Calculated properties

## NaAcS₂ (space group No. 141)
HSE06 results
net moment: 0.00 μB/atom

## AgScS₂ (space group No. 156)
r2SCAN results
net moment: 0.00 μB/atom

## NaBi2FeS5 (space group Cccm)
r2SCAN results
net moment: 0.00 μB/atom

## Ag₃NiF₆ (space group No. 14)
r2SCAN+U results
net moment: 0.00 μB/atom

## molybdenum triiodide (space group No. 193)
r2SCAN+rVV10 results
net moment: 0.00 μB/atom

## Te6BrCl2 (space group Cm)
HSE06+D3 results
net moment: 0.00 μB/atom

## La2CuAuSe4 (space group P21212)
r2SCAN+rVV10 results
net moment: 0.00 μB/atom

## YBS₃ (space group No. 33)
HSEsol results
net moment: 0.00 μB/atom